Relaxed structures from a DFT study of Al on Si's site next to interstitial H in HfSiO4 (I41/amd)

They can include metastable forms, forms that only their symmetry keeps from distorting, and reference structures, such as a clean host or a free molecule. Many lattices were held, and may come from another functional. Learned potentials proposed many of the starting structures, and made any amorphous part.

A supercell with the defect (1 Al, 1 H, 30 Hf, 120 O and 29 Si atoms, charge +1, net moment 1 μB), relaxed in HSE06:
181
Lattice="9.8718 3.2906 8.9562 3.2906 -9.8718 -8.9562 -3.2906 9.8718 -8.9562" pbc="T T T"
O 0.002 0.421 -16.76
Si -0.001 1.638 -15.688
O 1.221 -1.687 -15.293
O 1.213 1.634 -14.602
Hf 3.296 1.653 -14.187
O 3.268 -0.419 -13.765
O -0.015 3.726 -13.099
Hf -0.013 1.573 -12.757
Si 3.288 -1.641 -12.692
O 2.077 -4.935 -12.282
O 4.479 1.648 -12.279
O 2.033 1.693 -12.232
O 2.075 -1.661 -11.615
O 4.5 -1.636 -11.61
Si 3.284 -4.932 -11.192
Si 3.282 1.655 -11.18
Hf 0.01 5.037 -11.241
O -0.024 0.354 -10.929
O 6.575 0.433 -10.789
O 0.098 2.878 -10.829
O 6.573 2.856 -10.79
O 3.283 -6.148 -10.114
O 3.277 -3.719 -10.111
O 3.267 0.436 -10.11
O 3.272 2.865 -10.096
Hf 3.292 -8.226 -9.7
Hf 3.282 -1.641 -9.702
Al 0.125 1.476 -9.689
Si 6.582 1.645 -9.706
Hf 3.306 4.94 -9.693
O 1.208 -1.619 -9.291
O 5.36 -1.645 -9.295
O -1.199 4.779 -9.286
O 5.37 4.933 -9.289
O 1.215 4.955 -9.312
O 5.34 -4.925 -8.614
O 5.377 1.646 -8.62
O 7.803 1.641 -8.637
O -1.21 8.24 -8.627
O 1.267 1.601 -8.461
Hf 3.269 -4.931 -8.212
Si 6.567 -1.645 -8.209
Hf 3.305 1.648 -8.166
Si 0.029 4.933 -8.206
Si 6.585 4.936 -8.209
O 3.286 -7.014 -7.8
O 3.276 -2.856 -7.796
O 3.311 -0.428 -7.791
O 3.29 3.732 -7.785
O 3.288 6.155 -7.795
O 6.571 -2.86 -7.128
O 6.575 -0.433 -7.128
O 0.031 3.723 -7.115
O 6.583 3.724 -7.126
O 6.578 6.15 -7.126
O -0.008 6.154 -7.148
Hf 6.546 -4.93 -6.701
Si 3.288 -1.642 -6.717
Hf 6.594 1.645 -6.727
Si 3.29 4.946 -6.708
Hf 0.003 8.233 -6.723
Hf 0.071 1.655 -6.638
O 2.063 -4.931 -6.308
O 4.488 -4.933 -6.302
O 8.663 1.596 -6.34
O 4.529 1.662 -6.29
O 2.075 8.23 -6.305
O 4.503 8.235 -6.305
O 2.107 1.659 -6.222
O 8.659 -1.653 -5.645
O 2.069 -1.613 -5.641
O 4.498 -1.647 -5.629
O 2.077 4.945 -5.625
O 4.505 4.947 -5.629
O 8.655 4.923 -5.648
Si 9.877 1.593 -5.264
Si 3.273 -4.941 -5.227
Hf 6.58 -1.641 -5.226
Si 3.341 1.665 -5.185
Hf 0 4.949 -5.212
Hf 6.571 4.942 -5.23
Si 3.289 8.231 -5.225
O 6.569 -6.149 -4.811
O 6.576 -3.723 -4.813
O 0.016 0.434 -4.8
O 6.575 0.435 -4.816
O 0.01 2.862 -4.791
O 6.609 2.868 -4.809
O 0.007 7.022 -4.824
O 6.577 7.016 -4.812
O 3.279 -3.709 -4.151
O 9.88 -3.734 -4.151
O 9.876 0.4 -4.163
O 9.871 2.824 -4.224
O 3.334 0.446 -4.117
O 3.33 2.877 -4.111
O 3.295 7.02 -4.14
O 3.283 9.445 -4.144
Si 6.583 -4.936 -3.731
Hf 9.87 -1.666 -3.734
Hf 3.291 -1.611 -3.743
Si 0.011 1.645 -3.71
Si 6.585 1.648 -3.736
Hf 3.291 4.949 -3.722
Si 6.582 8.228 -3.731
O 5.362 -1.652 -3.318
O 7.791 -1.652 -3.327
O 1.218 -1.641 -3.326
O 1.212 4.947 -3.314
O 5.379 4.924 -3.319
O 7.819 4.99 -3.286
O 5.36 -4.935 -2.658
O 7.797 1.627 -2.659
O 7.792 -4.942 -2.648
O 1.226 1.648 -2.639
O 5.379 1.661 -2.642
O 5.368 8.238 -2.648
O 7.799 8.219 -2.643
Hf 9.871 1.615 -2.281
Hf 9.875 -4.943 -2.241
Si 6.58 -1.649 -2.242
Hf 3.303 1.663 -2.22
Si 6.581 4.943 -2.229
Hf 3.279 8.235 -2.244
O 9.867 -2.873 -1.829
O 3.274 -2.837 -1.82
O 9.868 -0.451 -1.832
O 3.299 -0.415 -1.827
O 3.277 3.735 -1.815
O 3.284 6.16 -1.824
O 6.58 -2.862 -1.16
O 6.581 -0.436 -1.16
O 6.6 10.299 -1.166
O 6.6 3.734 -1.137
O 6.533 6.156 -1.15
Hf 6.588 1.635 -0.755
Si 9.864 -1.658 -0.75
Si 3.295 -1.616 -0.742
Si 3.251 4.949 -0.744
Hf 6.546 8.231 -0.75
O 11.087 -4.94 -0.335
O 2.08 1.65 -0.327
O 4.51 1.662 -0.328
O 8.654 1.652 -0.344
O 4.494 8.229 -0.334
H 8.54 6.194 0.203
O 4.508 -1.637 0.334
O 8.653 -1.648 0.335
O 11.073 -1.65 0.336
O 4.46 4.939 0.347
O 8.601 5.215 0.276
Hf 6.582 -1.643 0.746
Si 9.862 1.654 0.741
Hf 6.585 11.509 0.73
Si 3.293 1.653 0.751
Hf 6.464 4.907 0.773
O 6.6 9.414 1.134
O 6.582 0.433 1.154
O 6.586 2.858 1.163
O 6.574 6.99 1.16
O 3.298 0.438 1.831
O 9.874 0.451 1.833
O 3.288 2.866 1.835
O 9.809 2.898 1.795
Hf 9.864 -1.642 2.235
Si 6.582 1.639 2.242
Si 6.584 8.212 2.235
O 7.801 4.924 2.629
O 5.357 4.921 2.659
O 5.364 1.647 3.319
O 7.791 1.639 3.325
O 7.802 8.211 3.311
Hf 9.863 1.642 3.735
Si 6.597 4.925 3.724
O 9.878 -0.428 4.147
O 6.587 3.715 4.809
Hf 6.576 1.644 5.227
O 8.659 1.642 5.634
O 8.663 4.93 6.313
Si 9.876 1.647 6.711
O 9.876 2.857 7.794
